r2SCAN meta-GGA predicts that WNbRbO₆ (Imma) has a r2SCAN gap without the coupling of 3.14 eV.
r2SCAN meta-GGA gives C4H10O6Zn (C2/c) a r2SCAN gap without the coupling of 5.61 eV.
r2SCAN meta-GGA gives YBa₂F₇ (P2₁/c) a r2SCAN gap without the coupling of 7.86 eV.
r2SCAN meta-GGA predicts that HfZn₆Ba₆S₁₄ (I4/mcm) has a r2SCAN gap without the coupling of 2.41 eV.